First-principles data

Formula; System; Method; Remark; ΔWF upon coating (vacuum-level offset, band bending not included) [eV]
bare α-Al2O3(0001); ordered monolayer of the carboxylic acid C12H24O3 (R-COOH → RCOO* + H*, R = 11-hydroxyundecyl, H* on a surface anion), 3.41 molecules per nm², 2 per cell; BEEF-vdW on rev-vdW-DF2 geometries; "this kind of calculation missed its lab check; such changes were mostly too negative"; -1.25
bare Cu2O(111); ordered monolayer of the amine C6H7N (R-NH2 → RNH2*, R = phenyl), 3.23 molecules per nm², 1 per cell; r2SCAN+rVV10 on rev-vdW-DF2 geometries; "this kind of calculation missed its lab check; such changes were mostly too negative; a non-stoichiometric surface may be more stable; includes a rearrangement of the surface"; -1.93